pristine TiN (100) facet, surface Ti atom (bonded to 5 N and H; 0.1 Å below the adsorbate-free surface's top heavy atom; one of 3 alike) beside the adsorbed product of the step SiH3(NSi2H6) → SiH3* + NSi2H6*, coverage 0.86 per nm² by RPBE ΔSCF on r²SCAN+rVV10 geometries (remark: its lab check passed, but had no case like this; the program warned about the relaxation's electronic state; its calibration, in a metal, may not carry over; the product may have lower forms) => Ti 2p3/2 core-level binding energy (CLBE, Fermi-level reference, aligned to one measured peak) 454.77 eV